fluorinated rutile SnO2(110), with 9.3 F per nm², reaction Sn* + 4 F* + 2 Hacac(g) → Sn vacancy + SnF2(acac)2(g) + 2 HF(g) at a top Sn atom (originally bonded to 5 O and 1 F), 1.29 nm² cell | ωB97M-V//r2SCAN+rVV10 (remark: r2SCAN+rVV10 missed its lab check on which materials etch; sensitive to the slab's thickness) | overall energy of reaction per atom etched: 4.92 eV
gaseous SnCl3(OSiMe3), name: trichloro(trimethylsiloxo)tin | ωB97M-V without VV10//ωB97X-D3(BJ) (remark: not checked against measurements) | static electronic polarizability (αxx + αyy + αzz)/3: 21.0 Å³
a-InGaZnO (In:Ga:Zn = 4:2:3), O atom (bonded to 1 Ga and 3 Zn at 1.82 to 2.46 Å), defect-free, quenched sample 5 | r2SCAN (remark: such values missed their lab check; a learned potential made the glass) | ¹⁷O NMR quadrupolar coupling parameter C_Q: -3.89 MHz | asymmetry ηQ of the quadrupole coupling tensor: 0.58
gas-phase reaction SeH(NH2) → Se + NH3 | CCSD(T)//PBE0-D3(BJ) (remark: not checked against measurements; the products need a change of spin) | one-step activation enthalpy at 298 K: 153.8 kJ/mol
Ge dangling bond with two Ge and one O back bonds near the Ge(001)/GeO₂ interface, 0.9 Å into the Ge from interface 1, total charge +1, reaction: Ge-H + H on an anion → bare Ge + H2 | HISS (remark: one path at one site in one model; the reactants have a lower arrangement; not checked against measurements) | forward reaction barrier: 1.02 eV | reaction energy, ΔE: 0.85 eV
gas-phase dissociative electron attachment e⁻ + Ni(EtCp)H → Ni(EtCp) + H⁻ | r2SCAN-D4//ωB97X-D3(BJ) (remark: not checked against measurements) | thermodynamic threshold (T = 0 K): 2.52 eV
CO on a free-standing WSe₂ monolayer, coverage 0.66 per nm², intact | r2SCAN+rVV10 (remark: not checked against measurements) | adsorption energy, defined as E(adsorbate/surface) − E(surface) − E(free adsorbate): -0.11 eV
a-InGaZnO (In:Ga:Zn = 3:1:1), O atom (bonded to 4 In; 3.17 Å from the defect) at an O vacancy (charge +2; the missing O was bonded to 2 In, 1 Ga and 1 Zn; nearest metals Zn at 2.1 Å, In at 2.5 Å, In at 2.5 Å, Ga at 2.7 Å and In at 3.5 Å) | r2SCAN (remark: not checked against measurements; a learned potential made the glass; includes a lasting rearrangement of the glass; without the cell's charged background, about 0.2 eV higher per unit of positive charge; with the core hole its sign may differ) | O 1s binding energy shift in the initial-state approximation, relative to the O mean in the pristine film: 0.10 eV | initial-state O 1s core-level binding energy shift relative to the same atom in the defect-free structure: 0.03 eV
AlN, Ge-on-N substitution (Ge_N), charge -1, atom: Al with 3 N at 1.89 to 1.90 Å and 1 Ge at 2.20 Å, 2.2 Å from the defect | HSE06 ΔSCF on r2SCAN geometries (remark: such values missed their lab check, which had only other elements) | Al 2p binding energy shift with respect to the pristine bulk: -1.44 eV
rutile TiO₂ with 1 Ti replaced by Zn and 1 by W in a supercell of 8 formula units, lowest arrangement found, stress-free, space group Cm, the ideal rutile cell's axes a ≤ b, single domain at 0 K and fixed strain | r2SCAN+rVV10 with PBEsol's Born charges and ε∞ (remark: this method missed its lab check; functionals give different space groups; the cell is polar, so this may be a frozen ferroelectric's response; undoped rutile TiO2 comes out much too soft) | dielectric constant along b between fields of ±1 MV/cm: 119 | electric-field-induced polarisation at 1 MV/cm along the stiffer of +b and −b: 10.28 μC/cm² | ESD at 1 MV/cm along b (stiffer bias polarity): 4.47 J/cm³ | induced polarization along b at 1 MV/cm for the field polarity with the larger response: 10.53 μC/cm² | volumetric capacitive energy density at 1 MV cm⁻¹ along b, for the field sign giving the larger induced polarization: 4.57 J/cm³
[12̄10] symmetric tilt grain boundary with (101̄4) boundary plane in hcp Re | r2SCAN (remark: not checked against measurements) | work of separation: 5.46 J/m²
CO₂* dissociation to CO* + O* on C/Mo(110) with 5.3 C atoms/nm², 1.12 nm² cell | harmonic transition-state theory on rev-vdW-DF2 (remark: this method missed its lab check on clean surfaces' barriers; the surface itself rearranges; the layer has a lower arrangement that the search missed) | log10(k1/s⁻¹), forward step, T = 200 °C: 7.9 | log10(k1/s⁻¹), forward step, T = 300 °C: 8.8 | log10(k1/s⁻¹), forward step, T = 400 °C: 9.5
ferroelectric orthorhombic HfO₂, In interstitial migration, path: the lowest for long-range travel along one line, charge +1 | PBEsol (remark: not checked against measurements) | activation barrier for hopping: 1.37 eV
Cu (111), bare, reaction HfI4 → HfI3* + I* at a full inhibitor layer of acetic acid (bound by AcOH → C2H3O2* + ½ H2; 6.7 per nm²), 1.48 nm² cell | optB88-vdW//r2SCAN+rVV10 (remark: not checked against measurements; the inhibitors move aside, over an unknown barrier) | reaction energy from the separated reactants to the adsorbed products: -1.82 eV
isolated neutral Ti–W atom pair, lowest electronic state found, spin-unrestricted | scalar-relativistic r2SCAN | net unpaired electron count at an internuclear distance of 0.3 Å: 2 | net unpaired electron count at an internuclear distance of 0.35 Å: 0.00 | net unpaired electron count at an internuclear distance of 0.4 Å: 0.00 | net unpaired electron count at an internuclear distance of 0.45 Å: 0.00 | net unpaired electron count at an internuclear distance of 0.5 Å: 0.00 | net unpaired electron count at an internuclear distance of 0.6 Å: 0.00
polar orthorhombic (Pca21) ZrO2 with Ti on 6.25% of the cation sites, (001) film at 0% biaxial strain, one quasi-random Zr30Ti2O64 cell, uniform polarization reversal with the polar and spacer layers swapping roles | r2SCAN+rVV10 (remark: this method missed its lab check; real films switch at far lower fields) | intrinsic coercive field from max. dE/dP along the path, forward switching: 9.3 MV/cm | Ec (intrinsic, max. path slope, backward): 9.3 MV/cm
CF₃C(O)CCOH on Ir(211) | detailed balance with unit sticking on RPBE//rev-vdW-DF2 (remark: the same calculation in rev-vdW-DF2 missed its lab check on binding energies) | log10(k_des/s⁻¹) at 200 °C: -8.0 | log10(k_des/s⁻¹) at 300 °C: -3.1 | log10(k_des/s⁻¹) at 400 °C: 0.3
abstraction reaction HfI₄ + H → HfI₃ + HI in the gas phase | PW6B95-D3(BJ)//ωB97X-D3(BJ) (remark: the same calculation in ωB97M-V missed its lab check on activation energies; the saddle lies below the separated products; a lower saddle may exist; part of the path wasn't followed, so the barrier may be higher; strong spin-orbit coupling is left out) | transition-state enthalpy at 298 K (relative to the separated reactants, doublet path): 44.7 kJ/mol
ionizing collision of an electron with a free ICl₂ molecule producing ICl + Cl⁺ + 2e | PBE0-D3(BJ)//ωB97X-D3(BJ) (remark: not checked against measurements) | thermodynamic threshold (T = 0 K): 14.07 eV
(111) surface of silicon with one H atop every top-layer Si atom, etch step (*Si)GeH2(OH) + HF(g) → *SiH + GeH2F(OH)(g) (HF breaking the last Ge-Si back bond), 1.15 nm² cell | r2SCAN+rVV10 (remark: not checked against measurements) | E_ads before reaction (negative = bound): -0.56 eV | reaction energy at infinite separation of both reactants and products: -0.28 eV | reaction energy with products still adsorbed, relative to the separated reactants: -0.48 eV | energy change on desorption of the gaseous product: 0.19 eV
the gas-phase dissociation Mo(cod)(CO) → Mo(CO) + cod, cod: 1,5-cyclooctadiene | B2GP-PLYP-D3(BJ)//ωB97X-D3(BJ) (remark: not checked against measurements) | bond cleavage energy at 0 K: 3.40 eV
isolated neutral Ru–Lu atom pair, lowest electronic state found | scalar-relativistic r2SCAN | excitation energy from the lowest to the next electron configuration found at 0.35 Å: 0.38 eV | excitation energy from the lowest to the next electron configuration found at 0.4 Å: 0.81 eV | excitation energy from the lowest to the next electron configuration found at 0.45 Å: 0.25 eV | excitation energy from the lowest to the next electron configuration found at 0.5 Å: 0.15 eV | excitation energy from the lowest to the next electron configuration found at 0.6 Å: 0.02 eV | excitation energy from the lowest to the next electron configuration found at 0.7 Å: 0.20 eV
α-cristobalite SiO2(101) with 4.9 single silanols per nm², reaction O-Si(nPr)Cl2* + H2O → O-SiCl2(OH)* + C3H8 (co-reactant's ligand exchange; following O-H* + Si(nPr)Cl3 → O-Si(nPr)Cl2* + HCl; the grafted Si is bonded to one O of the surface), 1.63 nm² cell | transition-state theory on ωB97M-V//r2SCAN+rVV10 (remark: r2SCAN+rVV10 missed its lab check on barriers; a higher saddle may lie on the way) | log rate (base 10, s⁻¹ per free site) with the gas at 1 Torr as the initial state, at 100 °C: -21.1 | log rate (base 10, s⁻¹ per free site) with the gas at 1 Torr as the initial state, at 200 °C: -16.4 | log rate (base 10, s⁻¹ per free site) with the gas at 1 Torr as the initial state, at 300 °C: -13.3 | log rate (base 10, s⁻¹ per free site) with the gas at 1 Torr as the initial state, at 400 °C: -11.1 | log10 of the rate constant in s⁻¹ from the adsorbed state at 100 °C: -18.9 | log10 of the rate constant in s⁻¹ from the adsorbed state at 200 °C: -12.5
Al₃Sc (space group Pm3̄m, No. 221), Al antisite on the Sc site (Al_Sc) | r2SCAN + dilute-defect thermodynamics (remark: not checked against measurements) | effective formation energy at 300 °C in the stoichiometric crystal: 1.83 eV | E_f^eff (300 °C, 0.2 at.% excess Al): 0.12 eV | E_f^eff (300 °C, 0.2 at.% excess Sc): 3.59 eV
(325̄2) twin boundary in hcp zirconium | PBEsol (remark: not checked against measurements; a lower structure may exist; the work of separation may be too high; may not be converged; may depend on the cell's size) | work of separation: 3.28 J/m²
indium gallium oxide (amorphous, 1 In per 1 Ga), In atom (bonded to 5 O; to 6 O without the defect; 2.72 Å from the defect) at an O vacancy (charge 0; the missing O was bonded to 2 In and 1 Ga; nearest metals Ga at 1.5 Å, In at 1.7 Å, In at 2.7 Å, Ga at 3.1 Å and Ga at 3.2 Å) | HSE06 on r2SCAN geometries (remark: such values missed their lab check, which had only other elements; a learned potential made the glass) | QCC C_Q for In-115: 351 MHz
isolated slab with 4 metal-atom layers built from bulk P21/c Hf₀.₅Zr₀.₅O₂ in the (011) orientation, Hf and Zr in alternate planes, bare | one-shot HSE06 on r2SCAN+rVV10 orbitals and geometries (remark: not checked against measurements; the k-mesh can miss a band edge) | average ionization potential of the two surfaces: 7.18 eV | electron affinity referenced to the mean vacuum level of the two surfaces: 1.68 eV | calculated band gap (counting any surface states): 5.50 eV
CuAl₂ (space group I4/mcm, No. 140), substrate-free layer, 0.57 nm thick, parallel to the (110) plane, 5 atomic layers, both faces Al-terminated and cut 1.35 Å above the next Al layer, with 4.9 F atoms/nm² adsorbed in an ordered layer on the top face | r2SCAN | vertical distance of fluorine above the slab's uppermost atom: 1.10 Å | minimum distance between adsorbed F and its nearest Al neighbor: 1.85 Å
wurtzite ZnO with La on 4.17% of the cation sites and compensating vacancies on 2.08% of the cation sites, stress-free, one quasi-random Zn45La2O48 cell | r2SCAN+rVV10 | mean Z*⊥(Zn), perpendicular to c: 2.07 e | average Born effective charge of Zn, ∥ c: 2.13 e | mean Z*⊥(La), perpendicular to c: 3.90 e | average Born effective charge of La, ∥ c: 4.38 e | mean Z*⊥(O), perpendicular to c: -2.11 e | average Born effective charge of O, ∥ c: -2.18 e
MgAl2O4 (space group Fd-3m), cleavage on the (311) plane, spinel structure, a cut that shares one atomic plane's atoms between the two sides, with O outermost on both sides | r2SCAN (remark: not checked against measurements; this cut was chosen for its relaxed work, and a flat one may break fewer bonds) | critical cleavage stress σc for rigid separation: 39.0 GPa | opening displacement at peak traction: 0.51 Å
the reaction Ru(Me-amd)* → Ru* + Me-amd* on Ru(0001), Me-amd: N,N'-dimethylacetamidinate | harmonic transition-state theory on rev-vdW-DF2 (remark: this method missed its lab check on barriers) | log10(k1/s⁻¹), forward step, T = 200 °C: 10.2 | log10(k1/s⁻¹), forward step, T = 300 °C: 10.6 | log10(k1/s⁻¹), forward step, T = 400 °C: 11.0 | log₁₀(k_−1/s⁻¹), reverse step, per site with θ = 1 for each reacting adsorbate, T = 300 °C: 7.9
isolated slab with 6 metal-atom layers built from bulk P21/c ZrO₂ in the (100) orientation, with 2 × (O replaced by 2 F) on each face per 28 Å² cell | r2SCAN+rVV10 (remark: not checked against measurements) | layer-averaged cation Bader charge (cation layer 1 from the surface, mean of top and bottom): 2.77 e | layer-averaged cation Bader charge (cation layer 2 from the surface, mean of top and bottom): 2.68 e | layer-averaged cation Bader charge (cation layer 3 from the surface, mean of top and bottom): 2.68 e